Simulation summary

1. orthorhombic CuSi2N3 in Cmc2_1, #36, (110) face, 9.5-Å-thick slab: DFT (r2SCAN) surface energy per unit area 1.67 J m-2